Computed values

We ran DFT (r2SCAN) on an In atom (bonded to 6 O; to 5 O without the defect; 3.76 Å from the defect) at interstitial H (charge -1; as H on metal; nearest metals Ga at 1.6 Å, In at 2.4 Å, In at 3.1 Å, In at 3.3 Å and Ga at 3.6 Å) in amorphous InGaO_x (In/Ga = 3/1) (remark: such values missed their lab check, which had only other elements; a learned potential made the glass; usually not the lowest form at this charge; includes a lasting rearrangement of the glass) and found that its ¹¹⁵In quadrupolar coupling constant C_Q is 227 MHz and its electric field gradient asymmetry parameter is 0.75. When an In atom (bonded to 6 O; 3.90 Å from the defect) at an O vacancy (charge +2; the missing O was bonded to 3 Ga; nearest metals Ga at 2.2 Å, Ga at 2.5 Å, Ga at 2.6 Å, Ga at 2.8 Å and Ga at 3.1 Å) in amorphous InGaO_x (In/Ga = 2/1) is calculated with HSE06 on r2SCAN geometries (remark: such values missed their lab check, which had only other elements; a learned potential made the glass; the structure isn't a minimum in HSE06; the sign means little, as η is near 1), the ¹¹⁵In quadrupolar coupling constant C_Q is -194 MHz. We ran LAK on r2SCAN geometries on an In atom (bonded to 5 O; to 4 O without the defect; 2.58 Å from the defect) at interstitial H (charge -1; as a hydroxyl; nearest metals Zn at 2.5 Å, In at 2.6 Å, In at 2.9 Å, In at 2.9 Å and In at 3.0 Å) in amorphous In-Zn oxide (In:Zn = 5:1) (remark: such values missed their lab check, which had only other elements; a learned potential made the glass; it may ionize in a larger cell; metals trap two of the electrons, and in HSE06 such forms are almost never as stable as charge +1) and found that its ¹¹⁵In quadrupolar coupling constant C_Q is 80 MHz. When an In atom (bonded to 6 O at 2.12 to 2.30 Å) in amorphous phase of In-Ga-Zn-O with 2:3:1 cation stoichiometry (quenched structure 6, no defects) is calculated with LAK on r2SCAN geometries (remark: such values missed their lab check, which had only other elements; a learned potential made the glass), the ¹¹⁵In quadrupolar coupling constant C_Q is 156 MHz. When an In atom (with a share of the trapped electrons; neighbours O at 2.09, 2.12, 2.27 and 2.38 Å; nearest metal In at 3.05 Å; 1.94 Å from the defect) at an O vacancy holding one H (charge -1; as H on metal; the missing O was bonded to 4 In; nearest metals In at 1.9 Å, In at 2.2 Å, In at 2.4 Å, In at 2.4 Å and In at 3.4 Å) in glassy In₂O₃ is calculated with HSE06 on r2SCAN geometries (remark: such values missed their lab check, which had only other elements; a learned potential made the glass; it may ionize in a larger cell; metals trap two of the electrons, and in HSE06 such forms are almost never as stable as charge +1; includes a lasting rearrangement of the glass; the sign means little, as η is near 1), the ¹¹⁵In quadrupolar coupling constant C_Q is -191 MHz and the electric field gradient asymmetry parameter is 0.95. We ran HSE06 on r2SCAN geometries on an In atom (bonded to 5 O; 3.73 Å from the defect) at an O vacancy holding one H (charge +1; as H on metal; the missing O was bonded to 1 In and 2 Ga; nearest metals Ga at 1.7 Å, Ga at 2.1 Å, In at 2.5 Å, Ga at 3.0 Å and Zn at 3.6 Å) in amorphous phase of In-Ga-Zn-O with 3:2:1 cation stoichiometry (remark: such values missed their lab check, which had only other elements; a learned potential made the glass; the sign means little, as η is near 1) and found that its ¹¹⁵In quadrupolar coupling constant C_Q is -162 MHz. When an In atom (bonded to 6 O; 3.95 Å from the defect) at an O vacancy holding one H (charge +1; as H on metal; the missing O was bonded to 3 In and 1 Zn; nearest metals Zn at 2.0 Å, In at 2.1 Å, In at 2.2 Å, In at 2.8 Å and In at 3.5 Å) in amorphous InZnO_x (In/Zn = 2/1) is calculated with DFT (r2SCAN) (remark: such values missed their lab check, which had only other elements; a learned potential made the glass), the ¹¹⁵In quadrupolar coupling constant C_Q is 185 MHz and the electric field gradient asymmetry parameter is 0.63. When an In atom (bonded to 6 O; 3.78 Å from the defect) at an O vacancy holding one H (charge -1; as H on metal; the missing O was bonded to 1 In, 1 Ga and 2 Zn; nearest metals In at 2.0 Å, Zn at 2.0 Å, Zn at 2.1 Å, Ga at 2.2 Å and Zn at 3.4 Å) in amorphous In-Ga-Zn oxide (In:Ga:Zn = 1:1:2) is calculated with LAK on r2SCAN geometries (remark: such values missed their lab check, which had only other elements; a learned potential made the glass; metals trap two of the electrons, and in HSE06 such forms are almost never as stable as charge +1), the ¹¹⁵In quadrupolar coupling constant C_Q is -162 MHz. When an In atom (bonded to 6 O; 2.61 Å from the defect) at interstitial H (charge -1; as a hydroxyl; nearest metals In at 2.4 Å, Zn at 2.5 Å, Zn at 2.5 Å, In at 2.6 Å and Zn at 3.4 Å) in amorphous InZnO_x (In/Zn = 1/2) is calculated with LAK on r2SCAN geometries (remark: such values missed their lab check, which had only other elements; a learned potential made the glass; it may ionize in a larger cell; metals trap two of the electrons, and in HSE06 such forms are almost never as stable as charge +1), the ¹¹⁵In quadrupolar coupling constant C_Q is 93 MHz. When an In atom (neighbours O at 2.03, 2.09, 2.12 and 2.39 Å; H at 1.80 Å; nearest metal Zn at 3.25 Å; 1.8 Å from the defect) at an O vacancy holding two H (charge 0; as two H on metals; the missing O was bonded to 2 In, 1 Ga and 1 Zn; nearest metals Zn at 2.1 Å, Ga at 2.1 Å, In at 2.2 Å, In at 2.3 Å and In at 3.4 Å) in amorphous phase of In-Ga-Zn-O with 5:1:3 cation stoichiometry is calculated with LAK on r2SCAN geometries (remark: such values missed their lab check, which had only other elements; a learned potential made the glass), the ¹¹⁵In quadrupolar coupling constant C_Q is -160 MHz and the electric field gradient asymmetry parameter is 0.50. We ran LAK on r2SCAN geometries on an In atom (bonded to 6 O; 2.85 Å from the defect) at interstitial H (charge -1; as a hydroxyl; nearest metals Ga at 2.4 Å, In at 2.7 Å, In at 2.7 Å, In at 2.9 Å and In at 3.1 Å) in amorphous phase of In-Ga-Zn-O with 4:1:1 cation stoichiometry (remark: such values missed their lab check, which had only other elements; a learned potential made the glass; metals trap two of the electrons, and in HSE06 such forms are almost never as stable as charge +1; includes a lasting rearrangement of the glass) and found that its ¹¹⁵In quadrupolar coupling constant C_Q is -282 MHz. We ran DFT (r2SCAN) on an In atom (bonded to 5 O; 3.31 Å from the defect) at interstitial H (charge -1; as H on metal; nearest metals Ga at 1.5 Å, Ga at 1.7 Å, Ga at 2.9 Å, In at 3.0 Å and In at 3.3 Å) in amorphous InGaO_x (In/Ga = 1/1) (remark: such values missed their lab check, which had only other elements; a learned potential made the glass; usually not the lowest form at this charge; the sign means little, as η is near 1) and found that its ¹¹⁵In quadrupolar coupling constant C_Q is -142 MHz and its electric field gradient asymmetry parameter is 0.97. We ran HSE06 on r2SCAN geometries on an In atom (bonded to 6 O; 3.69 Å from the defect) at an O vacancy holding one H (charge -1; as H on metal; the missing O was bonded to 2 In and 1 Ga; nearest metals Ga at 2.0 Å, In at 2.4 Å, In at 2.4 Å, Zn at 3.1 Å and Ga at 3.1 Å) in amorphous phase of In-Ga-Zn-O with 2:1:3 cation stoichiometry (remark: such values missed their lab check, which had only other elements; a learned potential made the glass; it may ionize in a larger cell; metals trap two of the electrons, and in HSE06 such forms are almost never as stable as charge +1; includes a lasting rearrangement of the glass) and found that its ¹¹⁵In quadrupolar coupling constant C_Q is 171 MHz. We ran HSE06 on r2SCAN geometries on an In atom (neighbours O at 2.12, 2.17, 2.19, 2.21 and 2.40 Å; H at 1.91 Å; nearest metal In at 3.12 Å; 1.91 Å from the defect) at an O vacancy holding two H (charge 0; as two H on metals; the missing O was bonded to 3 In and 1 Zn; nearest metals In at 2.1 Å, In at 2.1 Å, Zn at 2.3 Å, In at 2.5 Å and Zn at 2.9 Å) in amorphous phase of In-Ga-Zn-O with 3:1:1 cation stoichiometry (remark: such values missed their lab check, which had only other elements; a learned potential made the glass) and found that its ¹¹⁵In quadrupolar coupling constant C_Q is 129 MHz and its electric field gradient asymmetry parameter is 0.70. We ran HSE06 on r2SCAN geometries on an In atom (bonded to 5 O; to 6 O without the defect; 2.43 Å from the defect) at an O vacancy (charge +2; the missing O was bonded to 3 In and 1 Zn; nearest metals Zn at 2.4 Å, In at 2.4 Å, In at 2.5 Å, In at 2.7 Å and In at 2.9 Å) in amorphous phase of In-Ga-Zn-O with 1:3:6 cation stoichiometry (remark: such values missed their lab check, which had only other elements; a learned potential made the glass; includes a lasting rearrangement of the glass) and found that its ¹¹⁵In quadrupolar coupling constant C_Q is 249 MHz. We ran DFT (r2SCAN) on an In atom (bonded to 6 O; 3.84 Å from the defect) at an O vacancy with one H 2.7 Å away (charge -1; as H on metal; the missing O was bonded to 3 In; the metals nearest to the vacant site are Ga at 1.6 Å, In at 2.1 Å, In at 2.1 Å, In at 2.2 Å and In at 3.9 Å) in amorphous phase of In-Ga-Zn-O with 10:1:1 cation stoichiometry (remark: such values missed their lab check, which had only other elements; a learned potential made the glass; it may ionize in a larger cell; metals trap two of the electrons, and in HSE06 such forms are almost never as stable as charge +1) and found that its ¹¹⁵In quadrupolar coupling constant C_Q is 174 MHz and its electric field gradient asymmetry parameter is 0.62. When an In atom (bonded to 5 O at 2.09 to 2.21 Å) in amorphous In-Ga oxide (In:Ga = 1:2) (defect-free, quenched sample 5) is calculated with LAK on r2SCAN geometries (remark: such values missed their lab check, which had only other elements; a learned potential made the glass), the ¹¹⁵In quadrupolar coupling constant C_Q is 332 MHz. We ran DFT (r2SCAN) on an In atom (bonded to 5 O; 3.04 Å from the defect) at interstitial H (charge -1; as a hydroxyl; nearest metals Zn at 2.4 Å, In at 2.5 Å, Zn at 2.6 Å, Zn at 3.0 Å and In at 3.0 Å) in amorphous phase of In-Ga-Zn-O with 2:1:2 cation stoichiometry (remark: such values missed their lab check, which had only other elements; a learned potential made the glass; it may ionize in a larger cell; metals trap two of the electrons, and in HSE06 such forms are almost never as stable as charge +1; includes a lasting rearrangement of the glass) and found that its ¹¹⁵In quadrupolar coupling constant C_Q is 193 MHz and its electric field gradient asymmetry parameter is 0.36. When an In atom (bonded to 5 O; 2.94 Å from the defect) at an O vacancy (charge +2; the missing O was bonded to 2 In and 2 Zn; nearest metals Zn at 2.3 Å, Zn at 2.4 Å, In at 2.4 Å, In at 2.7 Å and Zn at 2.9 Å) in amorphous InZnO_x (In/Zn = 1/5) is calculated with HSE06 on r2SCAN geometries (remark: such values missed their lab check, which had only other elements; a learned potential made the glass), the ¹¹⁵In quadrupolar coupling constant C_Q is 309 MHz.